Computed values

[RPBE on rescaled r2SCAN geometries] OsAl in Pm-3m, free-standing 0.45 nm diameter [110] nanowire, 5 atoms per repeat, as Al3Os2 (remark: partly reconstructed from the ideal cut): DOS at EF = 1.03 states/(eV atom)
[rev-vdW-DF2//r2SCAN+rVV10] (10-14) CoCl2 with one additional CoCl2 unit, reaction CoBr* + Cl* + HBr(g) → CoBr2* + HCl(g) at the added Co atom (originally bonded to 4 Cl), surface unit cell of 1.49 nm² (remark: not checked against measurements; its electronic state is in doubt): energy change on ligand uptake = -0.29 eV
[LAK with a full core hole on r2SCAN geometries] In-Ga-O in the amorphous phase (In:Ga at. ratio 2:1), O atom (neighbours Ga at 1.79 Å (which has 4 O), In at 2.04 Å (5 O), In at 2.27 Å (4 O); 3.27 Å from the defect) at an O vacancy (charge 0; the missing O was bonded to 2 In and 1 Ga; nearest metals In at 1.7 Å, In at 1.9 Å, Ga at 2.0 Å, In at 3.6 Å and In at 3.8 Å), 1 eV broadening, energies calibrated against the measured ZnO peak (remark: such values missed their lab check; a learned potential made the glass): onset energy of the oxygen K-edge NEXAFS spectrum at the 0.25 Mb level = 531.58 eV, E_centroid (O K-edge XAS, 528–548 eV) = 538.53 eV, photon energy of the 1st of 3 absorption maxima at the oxygen K edge = 533.7 eV, energy of the 2nd of 3 maxima in the oxygen K-edge X-ray absorption spectrum = 535.5 eV, energy of the 3rd of 3 absorption maxima at the oxygen K edge = 544.4 eV
[r2SCAN+rVV10] slab model of the orthorhombic Pca21 ZrO2 (010) surface (free-standing, 5 cation layers), polar axis ∥ c, adsorbate-free (remark: not checked against measurements; it may have no barrier to the lower form; only metastable): in-plane polar displacement of cations relative to anions at the film centre (magnitude) = 0.304 Å, out-of-plane polar displacement of cations relative to anions at the film centre (magnitude) = 0.007 Å